* clean (110)-oriented InP surface, reaction Zn (adatom) + In (top layer) → Zn (top layer) + In (adatom) (incorporation of an adatom), 1.47 nm² surface cell: HSE06-D3(BJ)//r²SCAN+rVV10 (remark: not checked against measurements) incorporation energy (negative if favourable) -0.66 eV
* single Cr atom adsorbed on monolayer 1T-SnS2: transition-state theory on r²SCAN+rVV10 (remark: this method missed its lab check on barriers; may depend on the cell and k-mesh) single-path hopping rate in the most favourable direction at 25 °C 1.1e-08 s⁻¹, single-path hopping rate in the most favourable direction at 100 °C 0.00019 s⁻¹, single-path hopping rate in the most favourable direction at 250 °C 13 s⁻¹, single-path hopping rate in the most favourable direction at 400 °C 6000 s⁻¹
* hexagonal La2O3(0001) hydroxylated to 10.0 OH groups per nm², band of the bend of OH bonded to Hf and two La (the lower in wavenumber of 2 such; one mode per cell) at the reacting site after the step O-H* + O-HfCl3* → (O)2HfCl2* + HCl (earlier: HfCl4 binds at O-H and loses Cl as HCl), cell area 1.2 nm²: r²SCAN+rVV10 (remark: such values missed their lab check in r2SCAN+rVV10; one of several forms of this termination; the product may have lower forms) harmonic normal-mode frequency 601 cm-1, harmonic wavenumber ν̃ of the deuterated analogue (D instead of H) 446 cm-1
* a-InGaZnO4 (cooling rate 3 K/ps), Zn atom (bonded to 4 O; 2.91 Å from the defect) (the higher in coupling of 2 such) at an O vacancy with one H 3.6 Å away (charge -1; as H on metal; the missing O was bonded to 2 In and 1 Zn; the metals nearest to the vacant site are Zn at 1.4 Å, Ga at 1.5 Å, In at 2.4 Å, Zn at 2.9 Å and Zn at 3.5 Å): HSE06 on r²SCAN geometries (remark: such values missed their lab check; a learned potential made the glass; metals trap two of the electrons, and in HSE06 such forms are almost never as stable as charge +1) QCC C_Q for Zn-67 27.7 MHz
* 4H-SiC, Ta_i, 4H phase, defects with charge +3, ignoring phonon scattering by free carriers, mean over crystal directions: HSE06 (partly with r²SCAN force constants) + T-matrix and Boltzmann transport (remark: the same calculation in r2SCAN missed its lab check on dopants that give free carriers; the defect's scattering is probably a little low; rough, as it's largely extrapolated to long waves; from a small supercell, whose images affect the defect strongly) phonon thermal conductivity at 300 K and a defect density of 1 × 10²¹ cm⁻³ 29.9 W m-1 K-1
* alpha-Al2O3, (N_O + Ga_Al) complex, charge-state-specific ground-state geometry: DFT (r2SCAN) (remark: the spin is unsure; not checked against measurements) lowest eigenvalue of the elastic dipole tensor in charge state +1, with the Fermi level at the VBM (positive for lattice expansion) 4.0 eV, intermediate principal double-force moment of the defect (elastic dipole, positive = expansive), charge +1, Fermi level at the top of the valence band 12.0 eV, P_1 in the +1 charge state for E_F = E_v (elastic dipole principal values ordered P_1 ≥ P_2 ≥ P_3, positive for dilatation of the crystal) 15.1 eV
* clean adatom/rest-atom reconstructed Si(111)-(2×2) after uptake of 3.9 HCl/nm², 1.53 nm² surface cell: r²SCAN+rVV10 (remark: a rebuilt layer, which a real surface needn't reach; from a provisional projection) mean ICOHP per Cl-Si bond, added Cl with 1 Si neighbors -6.88 eV, average Cl–Si ICOBI of added Cl atoms coordinated to 1 Si 0.88
* O-covered Mo(110) (0.50 ML, threefold sites, 2×1), C atom (in C8H21N2Si; bonded to 3 H and C; one of 4 alike) of reacted SiH2(NEt2)2 (split into C8H21N2Si (on O) and H (on Mo)), coverage = 0.55/nm2: r²SCAN ΔSCF on r²SCAN+rVV10 geometries (remark: not checked against measurements; other products may be lower) initial-state part of the C 1s shift (relative to C bonded to 3 H and C in gaseous SiH2(NEt2)2, after adding the adsorbate-free surface's work function) 0.92 eV
* bixbyite In2O3 (space group Ia-3), Se_O, total magnetization (μB): 0 for q = +2, 1 for q = +1: DFT (r2SCAN) (remark: one charge is never the lowest (negative U)) mass-weighted atomic displacement between the relaxed +2 and +1 charge states 5.48 amu^½ Å, largest single-atom relaxation between charge states +2 and +1 0.37 angstrom
* NbSi2 (space group P6222), dissolved Pd, rich limits set by the pure elements or spontaneous vacancies, ignoring other compounds: optB86b-vdW on r²SCAN geometries (remark: the same calculation in r2SCAN missed its lab check) Q (V_Si mechanism, equilibrium, Nb-rich, from the most stable site) 2.21 eV, activation energy for Si-vacancy-mediated diffusion at equilibrium under Si-rich conditions, referenced to the most stable site 3.78 eV
* single Mg impurity atom in H-free SiOC glass with 9% C, mean over the most stable site of each cell: HSE06 on r²SCAN geometries (remark: not checked against measurements; the glass is a bond-switching model; a charge between them is left out, as it didn't stay on the guest) transition level (2+/0) above E_v 3.00 eV
* ZnSe (F-43m) with Al replacing 3.12% of the Zn atoms (6.9×10²⁰ cm⁻³), periodic charge-neutral doping, pristine r2SCAN lattice constants, SOC not included: DFT (r2SCAN) (remark: not checked against measurements) ΔE_V on doping (host-core aligned) -0.065 eV, VBM spectral weight 98 %, Al share of the VB edge 0.1 %, E_C(doped) − E_C(undoped) with the host cores aligned -0.063 eV, Bloch spectral weight of the CB edge 100 %, projection of the CBM state onto Al 1.8 %
* 4H-SiC (P63mc) with Bi on 1.56% of the C sites (7.6×10²⁰ cm⁻³), periodic array of neutral dopants, site beside 4 Si (hexagonal), at the undoped r2SCAN lattice, site symmetry 3m, no spin-orbit coupling: HSE06 on r²SCAN geometries (remark: not checked against measurements; another form is close in energy, and other methods may prefer it; the Fermi level is uncertain) height of the Fermi level above the conduction band bottom 0.297 eV
* zinc-blende CdTe (space group F-43m), P on Te's site next to interstitial H, charge 0, atom: Cd with 1 P at 2.54 Å and 3 Te at 2.87 Å, 2.5 Å from the defect: PBEsol ΔSCF on r²SCAN geometries (remark: such values missed their lab check, which had only other elements) ΔE_B(Cd 3d) relative to the perfect crystal -0.15 eV
* beta-Ga2O3 (space group C2/m), (In_Ga + Ca_Ga) complex, charge +1, spin 1, on the Ga site with 6 O at a mean 2.00 Å and the Ga site with 6 O at a mean 2.00 Å, about C1 symmetry, nucleus: Ga with 4 O at 1.80 to 1.90 Å, 3.88 Å from the atom with the most spin: r²SCAN on HSE06 geometries nuclear quadrupole coupling constant (NQCC) of gallium-69 30.2 MHz, site spin magnetisation (Voronoi-cell integration) -0.006 electrons
* amorphous In-Zn oxide (In:Zn = 5:1), Zn atom (bonded to 4 O; 3.81 Å from the defect) at an O vacancy (charge +2; the missing O was bonded to 4 In; nearest metals In at 2.4 Å, In at 2.4 Å, In at 2.5 Å, In at 2.6 Å and Zn at 3.7 Å): HSE06 on r²SCAN geometries (remark: such values missed their lab check; a learned potential made the glass) QCC C_Q for Zn-67 20.5 MHz
* monoclinic HfO2 (space group P21/c), Lu on Hf's site next to Si on Hf's site, charge 0, spin 1/2, about C1 symmetry, nucleus: Hf with 7 O at 2.05 to 2.23 Å, 2.16 Å from the atom with the most spin: r²SCAN on HSE06 geometries (remark: a lower, rearranged state exists) site spin magnetisation (Voronoi-cell integration) -0.004 electrons
* ferroelectric Pca2_1 Hf0.5Zr0.5O2(001) film sandwiched between W(110) electrodes under short-circuit conditions, 8 cation planes thick, ordered alloy, bcc W strained to fit the film, abrupt single-domain model, polarization counted from cubic fluorite, polarized from bottom to top, with one added H atom in the bottom electrode, one per 79 Å², neutral cell, planes counted from the interface that the polarization points away from: r²SCAN+rVV10 (remark: not checked against measurements) Bader charge averaged over the cations in cation plane 1 2.45 e, Bader charge averaged over the cations in cation plane 2 2.67 e, Bader charge averaged over the cations in cation plane 3 2.67 e, Bader charge averaged over the cations in cation plane 4 2.67 e, Bader charge averaged over the cations in cation plane 5 2.67 e, Bader charge averaged over the cations in cation plane 6 2.67 e
* zinc blende GaP, Si_P, charge-state-specific ground-state geometry: hybrid DFT (HSE06) (remark: not checked against measurements) formation energy relative to the unstrained crystal at -1.5% hydrostatic volume strain, charge -1, Fermi energy at the valence band edge 34 meV, formation energy relative to the unstrained crystal at +1.5% hydrostatic volume strain, charge -1, Fermi energy at the valence band edge -35 meV, formation energy shift for q = -1 at E_F = E_V under -2% in-plane biaxial strain on (001), energetically preferred orientation -30 meV, formation energy shift for q = -1 at E_F = E_V under +2% in-plane biaxial strain on (001), energetically preferred orientation -191 meV, formation enthalpy change of the defect in charge state -1 with uniaxial loading along [110] to -1% strain, preferred orientation, Fermi energy at the valence-band edge -48 meV, formation enthalpy change of the defect in charge state -1 with uniaxial loading along [110] to +1% strain, preferred orientation, Fermi energy at the valence-band edge -47 meV
* oxygen vacancy (V_O) in amorphous indium tin zinc oxide with In:Sn:Zn = 4:1:1, Fermi level at the conduction band edge, relative to ½O2: DD-PBE0 (remark: a learned potential made the glass; not checked against measurements; some of its traps are shallow in r2SCAN, and may ionise in a larger cell; at some sites another trap is over 1 eV lower) formation energy standard deviation among defect sites, charge 0 0.56 eV
* transformation of H2O2 plus Si(OH)3(OSiH3) into H2O plus Si(OH)2(OOH)(OSiH3) under aqueous conditions, un-ionized molecules at 1 M in pure water, without explicit solvation: ωB97M-V/C-PCM//B3LYP-D4 (remark: checked against only a few measurements) ΔG_rxn at 25 °C 24.2 kJ mol⁻¹
* reaction Zn(C2H5)2(g) + 1/2 [CoCl2]2(g) → Co(s) + ZnCl2(g) + C2H4(g) + C2H6(g): ωB97M-V with measured sublimation enthalpies (remark: this method missed its lab check) ΔH_298K for the reaction -1.90 eV
* β-Si3N4(0001) surface with 6.0 OH and 6.0 NH groups per nm², Zr atom (in C8H25N4Zr; bonded to 4 N, and to O of the surface) of reacted Zr(NMe2)4 (turned into C8H25N4Zr (with H from the slab, on O)), coverage = 0.67/nm2: HSE06 ΔSCF on r²SCAN+rVV10 geometries (remark: not checked against measurements; the surface is metastable, as it has a lower form; other products may be lower; less sure for a transition metal in a compound) core-level Zr 3d5/2 binding-energy shift relative to Zr bonded to 4 N in gaseous Zr(NMe2)4 1.13 eV
* SiO2 on Si0.75Ge0.25(001) strained to Si, Si atom (bonded to 3 O at 1.63 to 1.65 Å and 1 Si at 2.47 Å; 1.4 Å from the defect's centre; 5.9 Å into the amorphous SiO2 from the other interface) at an O vacancy (charge 0; 5.6 Å into the amorphous SiO2 from the interface) in a stack: HSE06 ΔSCF (remark: atoms' shifts narrowly missed their lab check; one small model of the interface; the alloy is an ordered stand-in; the frozen core made Si's shifts 12% too large in test molecules) Si 2p core-level shift relative to the same atom in the defect-free structure -0.57 eV
* N2 adsorbed on Ir(111) precovered with 7.8 CO per nm², 1.03 nm² cell: rev-vdW-DF2 nearest-neighbour N_ads–Ir_surf distance 1.95 angstrom, adsorbate N–N bond length 1.12 angstrom
* N-covered Rh(100) at a coverage of 10.5 N atoms/nm², starting from the clean surface, reaction 1/2 N2(g) → N(surface), 1.15 nm² surface cell: r²SCAN+rVV10 (remark: this method missed its lab check; a rebuilt layer, which a real surface needn't reach; its electronic state is in doubt; r2SCAN+rVV10's magnetism here may be an artefact) mean energy change of the reaction on going from zero to this coverage -0.20 eV, mean reaction energy between 7.0 nm⁻² and this coverage 0.74 eV
* wurtzite GaN (space group P63mc), Mg on Ga's site next to Zn on Ga's site, charge 0, spin 1, about Cs symmetry, nucleus: N with 2 Ga at 1.92 Å, 1 Zn at 2.08 Å and 1 Mg at 2.09 Å, with the most spin: hybrid DFT (HSE06) (remark: probably depends on the cell's size) ¹⁴N principal hyperfine coupling constant (smallest in magnitude) -3.87 MHz, principal component of A(¹⁴N) with the second-largest magnitude -5.71 MHz, ¹⁴N hyperfine A-tensor eigenvalue with the largest absolute value 39.1 MHz, core contribution to A_iso(¹⁴N) -15.8 MHz
* HF2⁻-mediated cleavage of the Si-O bond of Si(OH)F2-OH in water, 3 additional explicit water molecules, 1 M etchant, associative mechanism: PBE0-D3(BJ)/SMD//B3LYP-D4 (remark: this method missed its lab check) Gibbs free energy barrier at 25 °C (largest rise from the reactants or any preceding minimum) 29.1 kJ mol⁻¹, log10 of the Eyring rate constant per bond (s⁻¹) at 25 °C and 1 M etchant 7.7
* titanium on Al sites in the Al3Sc(111) / N-terminated TiN(111) coincidence interface, areal solute density 1/0.87 nm⁻², commensurate 1:4 surface cells, θ = 0°, ε(TiN) = -3.4%, -3.4%: RPBE (remark: not checked against measurements; an idealized interface, with no sites tried inside the TiN) lowest segregation energy, referenced to a substitutional site in bulk Al3Sc (negative values favour segregation) -1.56 eV
* amorphous Ga-Zn oxide (Ga:Zn = 1:2), O atom (bonded to 1 Ga and 2 Zn; 3.18 Å from the defect) at interstitial H (charge +1; as a hydroxyl; nearest metals Zn at 2.3 Å, Zn at 2.5 Å, Ga at 2.6 Å, Zn at 2.8 Å and Zn at 2.9 Å): HSE06 on r²SCAN geometries (remark: such values missed their lab check; a learned potential made the glass) ¹⁷O quadrupolar coupling constant C_Q 5.07 MHz
* amorphous Ga-Zn mixed oxide with a molar Ga-to-Zn ratio of 1:1, O atom (bonded to 2 Ga and 1 Zn; 3.25 Å from the defect) at an O vacancy holding one H (charge +1; as H on metal; the missing O was bonded to 1 Ga and 3 Zn; nearest metals Zn at 1.9 Å, Zn at 1.9 Å, Ga at 2.0 Å, Zn at 2.4 Å and Zn at 3.7 Å): DFT (r2SCAN) (remark: not checked against measurements; a learned potential made the glass; without the cell's charged background, about 0.2 eV higher per unit of positive charge; with the core hole its sign may differ) initial-state O 1s core-level binding energy shift relative to the O average in the defect-free film 0.14 eV, initial-state chemical shift of the O 1s XPS binding energy from the same atom's defect-free value -0.04 eV
* S at one N site 4.8 Å deep in the N-terminated ε-TaN(10-11) slab: BEEF-vdW on rescaled rev-vdW-DF2 geometries (remark: the same calculation in rev-vdW-DF2 missed its lab check on pure metals) substitution energy (S taken from gaseous H2S minus H2, N returned to gaseous NH3 minus 3/2 H2) 2.70 eV